Computed values

Formula & Space group & Method & Remark & Result & experiment \\
\hline
monoclinic CaMg$_{2}$Ga$_{2}$N$_{4}$ & Cm, no. 8 & r2SCAN & - & net moment 0.00 μB per atom & - \\
rhombohedral Li$_{2}$AgFeF$_{6}$ & R3, no. 146 & PBEsol, on the structure from r2SCAN+U, of the electrons alone & - & refractive index in PBEsol 1.884; birefringence in PBEsol 0.035 & - \\
hexagonal In$_{3}$Ta$_{3}$O$_{6}$(BO$_{3}$)$_{2}$ & P$\bar{6}$2m, no. 189 & an independent-particle absorption spectrum (r2SCAN+rVV10, shifted to HSE06's gap) & - & birefringence at 589 nm 0.041; refractive index at 589 nm 2.40; theoretical height of the onset of absorption above the band gap 0.79 eV & - \\
monoclinic PdTeO$_{3}$ & C2/m, no. 12 & r2SCAN+rVV10 & - & net moment 0.00 μB per atom & - \\
LiCu2Si & Fm-3m & r2SCAN & - & least plasma energy over polarisations 7.76 eV; share of sunlight that a flat surface absorbs 30 %; plasmonic quality −ε1/ε2 at 532 nm 0.00; reflectance at 532 nm 18 %; transmittance of daylight through a film 10 nm thick 71 %; contrast of the reflectance between polarisations at 532 nm 0 points & - \\
L12 MnPt3 & Pm-3m & r2SCAN & - & energy of formation -0.52 eV per atom & - \\
rhombohedral lithium trifluoroberyllate & R$\bar{3}$, no. 148 & r2SCAN, of the electrons alone, at long wavelengths & - & birefringence 0.023; refractive index 1.216 & LiBeF3 (phase not stated): refractive index 1.35 \\
tetragonal Rb$_{3}$AuGa$_{8}$ & I$\bar{4}$m2, no. 119 & r2SCAN & - & volume 24.6 Å³ per atom & - \\
tetragonal TaMoN & P4/nmm, no. 129 & optB86b-vdW & - & density 13.06 g/cm³; energy above competing phases 4 meV/atom; states at Fermi level 0.25 per eV per atom & - \\
orthorhombic CsGeIBr$_{2}$ & Amm2, no. 38 & r2SCAN+rVV10 & without LO-TO splitting & top optical phonon 171 cm⁻¹ & - \\
monoclinic lutetium oxide fluoride & - & HSE06 & - & theoretical band gap 6.44 eV & - \\
hexagonal Zr$_{5}$Ge$_{3}$B & P6$_{3}$/mcm, no. 193 & PBEsol, at 300 K with vibrations & - & volume at 300 K with vibrations by PBEsol 17.65 Å³ per atom & - \\